First-principles data

DFT-r2SCAN run on migration of B atoms through the bulk molybdenum lattice (remark: this method missed its lab check) finished: migration barrier of the interstitial B = 1.28 eV